DFT results

According to HSE, Ca1 Cl4 Rb2 (I4/mmm) has a calculated band gap of 6.3 eV. According to HSEsol, Cd3 Hg1 O4 (Pm-3m) has a calculated band gap of 0.0 eV. At the HSE level, Cs2 Li1 Nb1 O4 (Cmc2_1) shows a calculated band gap of 5.8 eV. According to HSE, Mg1 O1 Zr3 (Cmcm) has a calculated band gap of 0.0 eV. According to r²SCAN, SrAl12 (I4/mmm) has a calculated band gap of 0.0 eV. At the HSE level, Ba1 Cu1 Te3 Y1 (Cmcm) shows a calculated band gap of 1.2 eV. According to r²SCAN+rVV10, Ba1 Ge1 Pt1 (P2_13) has a calculated band gap of 0.0 eV. According to r²SCAN, Ba3NiTa2O9 (P-3m1) has a calculated band gap of 3.1 eV. According to G0W0 with spin-orbit coupling, Al2 Ga4 O9 (C2/m) has a calculated band gap of 5.8 eV. At the DD-RSH-CAM with spin-orbit coupling level, Ga2 Hg1 Se2 (R-3m) shows a calculated band gap of 2.1 eV. At the HSE level, Cd1 Ge1 Se4 Tl2 (I-42m) shows a calculated band gap of 1.1 eV. In the lab, it shows a band gap of 1.71 eV (tetragonal). At the G0W0 with spin-orbit coupling level, Ba1 O3 Zn2 (Immm) shows a calculated band gap of 3.6 eV. According to GW (G₀W₀@r²SCAN), Cs2MgTe2 (Ibam) (start: r²SCAN) has a calculated band gap of 4.0 eV. At the HSE level, palladium(II) sulfite (P2_1/m) shows a calculated band gap of 2.4 eV. According to r²SCANh, Ge3 O32 Ti5 Zn16 (C2/m) (nonmagnetic calculation) has a calculated band gap of 3.1 eV. At the HSE level, Cd3 S4 Zn1 (P-43m) shows a calculated band gap of 2.3 eV. According to HSE, Cu1 Mo2 O8 Tm1 (P2/c) (remark: 4f levels left out) has a calculated band gap of 1.9 eV. At the r²SCAN level, Sr6PbO8 (Fm-3m) shows a calculated band gap of 2.1 eV. According to r²SCANh, Be8Cd8Ge16SbP31 (P1) has a calculated band gap of 1.6 eV. At the r²SCAN level, Ba3 Sn2 (R-3) shows a calculated band gap of 0.0 eV. According to HSE, Ca3SiBr2 (Immm) has a calculated band gap of 0.6 eV. According to HSE, FeZr11Sn4O32 (P1) has a calculated band gap of 2.2 eV. According to DD-RSH-CAM with spin-orbit coupling, In2Ti2O7 (Fd-3m) has a calculated band gap of 2.6 eV. At the HSE level, SrCaMgP2 (Cmc21) shows a calculated band gap of 1.8 eV.